DFT results

| crystal | case | method | remark | result |
|---|---|---|---|---|
| tetragonal rutile SnO2 | point defect Ga_Sn, global-minimum configuration found for each charge state | HSEsol | the supercell may bias an open shell's anisotropy; not checked against measurements | biaxial strain coefficient of the formation energy ((001) plane, tensile strain positive) in charge state +1, Fermi energy at the valence-band maximum 20 meV/%; strain sensitivity of the charged-state formation energy at the VBM, q = +1, uniaxial tensile stress along [100], signed per unit tensile strain 4 meV/% |
| F-terminated amorphous Al2O3 (7.2 F nm⁻²) | surface Al atom (bonded to F and 3 O; 1.6 Å below the adsorbate-free surface's top heavy atom) beside intact adsorbed AlMe2Cl, coverage = 0.90/nm2 | r2SCAN on r2SCAN+rVV10 geometries | one small patch, and a learned potential made the glass; the surface is metastable, as it has a lower form; a bond of the surface opens | ground-state q_Bader(Al) 2.49 e; final-state partial charge on Al from Bader analysis, including the charge of the core hole 2.96 e |
| Na/In co-substituted wurtzite ZnO with cation-site fractions of 4.17% Na and 4.17% In | relaxed lattice parameters and positions (zero stress), one Zn44Na2In2O48 SQS, no configurational averaging | r2SCAN+rVV10 | this method missed its lab check | in-plane optical dielectric constant (perpendicular to c) 4.41; high-frequency relative permittivity ε∞ along c 4.46 |
| gas-phase dissociative ionization e⁻ + MoCl3(PMe3) → MoCl2(PMe3) + Cl⁺ + 2 e⁻ | - | B2GP-PLYP-D3(BJ)//ωB97X-D3(BJ) | not checked against measurements; a ground state's spin is unsure | thermodynamic threshold (T = 0 K) 16.57 eV |
| wurtzite-phase GaN(0001) film with top and bottom RuAl(110) electrodes shorted together | tFE = 8 cation layers, RuAl (CsCl type) strained to match the FE, single domain, abrupt metal/FE interfaces | PBEsol on r2SCAN+rVV10 geometries | the same calculation in HSE06 missed its lab check; the electrode is strained by up to 7.6%; in GaN, electron barriers came out too high and hole barriers too low | Schottky barrier for electrons ΦBn (P away from the contact) 0.65 eV; electron barrier Φe at the interface with positive bound polarization charge 1.01 eV; hole barrier Φh at the interface with negative bound polarization charge 1.27 eV; p-type Schottky barrier with polarisation pointing towards the interface 0.90 eV |
| interstitial H in amorphous InGaZnO4 of low density (4.75 g/cm³) | Fermi level at the conduction band minimum, against ½H2 | DD-PBE0 | a learned potential made the glass; not checked against measurements | SD of E_form over sites (charge state +1) 0.25 eV; standard deviation σ of the site-resolved formation energies at charge -1 (hydridic H only at charge -1) 0.37 eV |
| a Si dangling bond (backed by three O) near the interface of SiO2 on Si0.75Ge0.25(001) strained to Si | 3.6 Å into the amorphous SiO2 from interface 2, total charge 0, reaction: Si-H + HF → Si-F + H2 | RPBE | one path at one site in one model; the products have a lower arrangement; not checked against measurements | energy of the final state with respect to the neutral passivated site alone and a free HF molecule -0.89 eV |
| Ti2InC MAX phase | - | RPBE | not checked against measurements | spin-summed Fermi surface area 14.8 Å⁻²; average Fermi velocity 4.86 ×10⁵ m/s; density of states at the Fermi level 0.309 states/(eV atom) |
| lanthanum-doped wurtzite Al0.75Sc0.25N (8.33% of cation sites) | (0001) film under +3% biaxial strain, one quasirandom Al32Sc12La4N48 supercell, lowest of the unconstrained polarization-reversal paths found, 48 f.u. reversed | r2SCAN+rVV10 | not checked against measurements | ferroelectric switching barrier 47.5 meV per formula unit |
| first intermediate in the aqueous cleavage of the Ga-O bond of Ga(OH)2(H2O)-OGa(OH)2(H2O) (a cluster model of Ga2O3) by HF2⁻ with NH4⁺ | 3 further explicit waters, etchant at 1 mol/L, its parts already together, a path on which the metal first binds the new group; at this point: with the bond whole and a new group other than water on the metal | ωB97M-V/SMD//B3LYP-D4 | - | Wiberg bond index (WBI) for the Ga-O bond to the departing group 0.50; net atomic charge of the gallium centre from intrinsic atomic orbitals 1.41 e; charge of the departing O atom in the intrinsic atomic orbital basis -0.84 e; Wiberg bond order of the new Ga–F bond 0.58 |
| amorphous In-Ga oxide (In:Ga = 3:1) | O atom (neighbours Ga at 2.00 Å (which has 5 O), In at 2.09 Å (5 O), In at 2.14 Å (6 O), In at 2.18 Å (5 O)), defect-free, quenched sample 1, 1 eV broadening, energy scale calibrated to ZnO's measured peak | r2SCAN with half a core hole | not checked against measurements; a learned potential made the glass | cross section at the 1st of 3 maxima in the O K-edge NEXAFS spectrum 0.98 Mb; absolute height of the 2nd of 3 peaks in the oxygen K-edge absorption spectrum 0.75 Mb; O K-edge NEXAFS cross section at the 3rd of 3 maxima 0.97 Mb |
| D022 HfGa3 | r2SCAN lattice parameters and atomic positions | LAK | - | resistivity–mean free path product for transport along a, constant-λ approximation 14.5 ×10⁻¹⁶ Ω m²; resistivity–mean free path product for transport along c, constant-λ approximation 16.4 ×10⁻¹⁶ Ω m²; resistivity scaling figure of merit ρλ (constant-λ approximation, from orientation-averaged σ) 15.1 ×10⁻¹⁶ Ω m² |